Compound  Symmetry  System  Theory  Remark  Electron effective mass m* [m_e]
Li$_{2}$TaNbO$_{6}$  R3  ε_[0001] = +2%, uniaxial  GGA-PBE  doubtful  1.54
SnSi$_{3}$O$_{8}$  Immm  -  LDA+U  -  0.38